CaY$_2$Au$_2$AgIn$_3$ [Imm2] by PET-MAD-S 1.6 (machine-learned potential) -> shear modulus (VRH average) 29.04 GPa, Young's modulus E in the Hill approximation 76.32 GPa, Poisson's ratio from the Hill-averaged bulk and shear moduli 0.314, longitudinal wave velocity of the polycrystalline aggregate 3.549 km s⁻¹, polycrystalline transverse sound velocity 1.848 km s⁻¹, Debye temperature derived from elastic moduli 216.2 K
Mn$_2$Ge [P6$_3$/mmc], (10-10) surface plane, 3.6 Å slab by r²SCAN -> N(E) within ~0.2 eV of E$_F$ 0.692 states/eV per atom, spin polarisation near the Fermi level -35.71 %, maximum local spin moment 3.836 Bohr magnetons
HfTaFe4 [F-43m] by r²SCAN -> a-axis length 6.933 Å
WMoSi$_2$ [P4mm] by MS-PBEl -> N(E) within ~0.2 eV of E$_F$ 0.304 states/eV per atom, mean Fermi velocity ⟨v$_F$⟩ 4.367 10⁵ m/s